compound	space group	theory	lattice constant a [Å]	lattice constant b [Å]	lattice constant c [Å]	density [g/cm³]	mean distance to the nearest neighbour [Å]	β of the conventional cell [°]
monoclinic Cd3HgSe4	No. 6	DFT (PBEsol)	7.047	4.319	7.469	6.235	2.639	90.00